DFT results

r2SCAN+rVV10 run on bilayer of MoSiGeN4 (N-Ge-N-Mo-N-Si-N from the bottom) on MoSi2N4 with its upper layer shifted 7/12 of the cell's long diagonal from AbBcBbA AcCbCcA stacking, sites lettered from the bottom, anions in capitals, strained to a common lattice, AbBcBbA BaAcAaB is at 1/3 (remark: not checked against measurements) finished: energy relative to the AbBcBbA BaAcAaB stacking = 39.89 meV per unit cell, vertical distance between the nearest atomic planes of adjacent layers = 3.045 angstrom, dipole potential step (upper vacuum relative to lower vacuum) = 565.6 mV
r2SCAN+rVV10 run on bilayer of MoSiGeN4 (N-Ge-N-Mo-N-Si-N from the bottom) on MoSiGeN4 (N-Si-N-Mo-N-Ge-N from the bottom) with its upper layer shifted 5/12 of the cell's long diagonal from AbBcBbA AcCbCcA stacking, sites lettered from the bottom, anions in capitals, AbBcBbA BaAcAaB is at 1/3 (remark: not checked against measurements) finished: energy relative to the AbBcBbA BaAcAaB stacking = 14.44 meV per unit cell, vertical distance between the nearest atomic planes of adjacent layers = 2.851 angstrom
rev-vdW-DF2 run on an antiparallel bilayer of MoGe2N4 midway between AbBcBbA BaAcAaB and AbBcBbA CbBaBbC stacking, sites lettered from the bottom, anions in capitals (remark: not checked against measurements) finished: energy relative to the AbBcBbA BaAcAaB stacking = 33.90 meV per unit cell, vertical distance between the nearest atomic planes of adjacent layers = 2.998 angstrom